DFT results

## Ag3Cu7 [R-3m, #166], substitutional Mn impurity at the Cu site (Mn_Cu) (site 1 of 4), 14.3% Mn-doped
r2SCAN+rVV10 results
DOS within ~0.4 eV of E_F: 0.337 states/eV per atom
spin polarisation in the vicinity of the Fermi level: -16.11 %
net spin magnetic moment per cell: 3.964 μ_B
highest spin magnetic moment among all atomic sites: 3.825 μ_B

## Pd2Ag2Al [I4/mmm, #139], neutral vacant Pd site (Va_Pd), 25-atom host supercell
SCAN+rVV10 results
DOS within ~0.4 eV of E_F: 0.272 states/eV per atom

## Ta3MoSi2C6 [P3m1, #156], substitutional P impurity at the C site (P_C) (site 5 of 6), 1/24 substitution
r2SCAN results
DOS within ~0.4 eV of E_F: 0.381 states/eV per atom

## RhCu2Zn5 [C2/m, #12]
r2SCAN results
DOS within ~0.4 eV of E_F: 0.272 states/eV per atom

## Fe5B2Si [Fmmm, #69], substitutional Ge impurity at the Si site (Ge_Si), 1/4 substitution
r2SCAN results
DOS within ~0.4 eV of E_F: 0.555 states/eV per atom
spin polarisation in the vicinity of the Fermi level: -40.07 %
net spin magnetic moment per cell: 42.6 μ_B
highest spin magnetic moment among all atomic sites: 2.495 μ_B

## Mg3NbFe8 [Cm, #8]
PBEsol results
DOS within ~0.4 eV of E_F: 0.920 states/eV per atom
spin polarisation in the vicinity of the Fermi level: -4.41 %
highest spin magnetic moment among all atomic sites: 1.765 μ_B

## YRuSi [P4/nmm, #129], neutral Y-on-Ru antisite defect (Y_Ru), 24-atom host supercell
vdW-DF-cx results
DOS within ~0.4 eV of E_F: 0.702 states/eV per atom

## PdNb2Se3S3 [Cm, #8]
HSE06+D3(BJ) results
DOS within ~0.4 eV of E_F: 0.127 states/eV per atom

## Fe2Rh8Zn2Sn3Pb [I4/mmm, #139]
PBEsol results
DOS within ~0.4 eV of E_F: 0.693 states/eV per atom
spin polarisation in the vicinity of the Fermi level: -56.77 %
highest phonon frequency at q = 0 for the cell used in the calculation: 224.2 cm-1
highest spin magnetic moment among all atomic sites: 3.165 μ_B
energy relative to the composition-weighted average of FeRh4ZnPb2 and FeRh4ZnSn2 in their P4/mmm forms: 3.283 meV/atom

## Rb2TcCl6 [Fm-3m, #225], neutral vacant Rb site (Va_Rb), 36-atom host supercell
r2SCAN results
DOS within ~0.4 eV of E_F: 0.885 states/eV per atom

## CaYPt2 [P4/mmm, #123], neutral vacant Pt site (Va_Pt), 32-atom host supercell
BEEF-vdW results
DOS within ~0.4 eV of E_F: 0.457 states/eV per atom

## Pd5Sn7 [I4mm, #107], neutral O interstitial (O_i), 36-atom host supercell
r2SCAN results
DOS within ~0.4 eV of E_F: 0.332 states/eV per atom

## Ca2Ag [I4/mmm, #139]
r2SCAN+SOC results
DOS within ~0.4 eV of E_F: 0.794 states/eV per atom

## FeSb2O6 [P42/mnm, #136], neutral vacant Fe site (Va_Fe), 36-atom host supercell
HSE06 results
DOS within ~0.4 eV of E_F: 0.094 states/eV per atom
spin polarisation in the vicinity of the Fermi level: -95.00 %
net spin magnetic moment per cell: 14.02 μ_B
highest spin magnetic moment among all atomic sites: 4.210 μ_B

## rocksalt CrN, substitutional Ge impurity at the Cr site (Ge_Cr), 1/16 substitution
HSE03 results
remark: not the ground state
DOS within ~0.4 eV of E_F: 0.078 states/eV per atom
spin polarisation in the vicinity of the Fermi level: -18.71 %
net spin magnetic moment per cell: 44.42 μ_B
highest spin magnetic moment among all atomic sites: 2.673 μ_B

## W5Si3 [C2/c, #15], substitutional In impurity at the W site (In_W) (6-fold site), 1/20 substitution
r2SCAN results
DOS within ~0.4 eV of E_F: 0.546 states/eV per atom

## LaRh2NiB [P2/m, #10], substitutional Co impurity at the Ni site (Co_Ni), 1/6 substitution
r2SCAN results
DOS within ~0.4 eV of E_F: 0.232 states/eV per atom

## CrNi14Ga [P4/mmm, #123], neutral vacant Ni site (Va_Ni) (site 3 of 5), 32-atom host supercell
r2SCAN results
DOS within ~0.4 eV of E_F: 1.096 states/eV per atom
spin polarisation in the vicinity of the Fermi level: -43.42 %
net spin magnetic moment per cell: 22.34 μ_B
highest spin magnetic moment among all atomic sites: 2.793 μ_B

## IrB3 [P63/mmc, #194]
HSE12 results
DOS within ~0.4 eV of E_F: 0.286 states/eV per atom

## PdCu5Zn6 [Cmmm]
LDA results
DOS within ~0.4 eV of E_F: 0.286 states/eV per atom

## SrPd2GeP [I4mm], neutral P-on-Pd antisite, 25-atom cell
PBEsol results
DOS within ~0.4 eV of E_F: 0.411 states/eV per atom

## ordered Sn0.5Si2.5Ge2C [P1, #1], neutral vacant C site (Va_C) (next to 3 Si and 1 Sn), 24-atom host supercell
HISS results
DOS within ~0.4 eV of E_F: 0.125 states/eV per atom

## Rh3Sn [I4/mmm, #139]
r2SCAN-L results
DOS within ~0.4 eV of E_F: 1.087 states/eV per atom

## Ta2NbRu4Co5 [Pm, #6], neutral vacant Ru site (Va_Ru) (next to 6 Co, 1 Nb, 2 Ru and 3 Ta), 24-atom host supercell
rVV10 results
DOS within ~0.4 eV of E_F: 1.154 states/eV per atom

## CaPtAs [P-6m2]
HSE06 results
DOS within ~0.4 eV of E_F: 0.344 states/eV per atom

## Ti3MoSi4 [Cmc21, #36], neutral B interstitial (B_i), 32-atom host supercell
r2SCAN results
DOS within ~0.4 eV of E_F: 0.529 states/eV per atom

## Ag5Cu4 [R3, #146]
MS0 results
DOS within ~0.4 eV of E_F: 0.285 states/eV per atom

## BaSi2 [R-3m, #166], substitutional As impurity at the Si site (As_Si) (site 2 of 2), 1/16 substitution
PBEsol results
DOS within ~0.4 eV of E_F: 0.351 states/eV per atom

## TiTaNi2Si2 [Amm2, #38]
r2SCAN+SOC results
DOS within ~0.4 eV of E_F: 0.582 states/eV per atom

## ε-FeSi-type NiSi, substitutional Co impurity at the Ni site (Co_Ni), 25% Co-doped
WC results
DOS within ~0.4 eV of E_F: 0.315 states/eV per atom

## Pt2Cu3 [C2/m, #12], neutral vacant Cu site (Va_Cu) (site 1 of 2), 30-atom host supercell
r2SCAN results
DOS within ~0.4 eV of E_F: 0.603 states/eV per atom

## V4SnC2Se [P-6m2, #187], substitutional Si impurity at the C site (Si_C), 1/8 substitution
r2SCAN-L results
DOS within ~0.4 eV of E_F: 0.721 states/eV per atom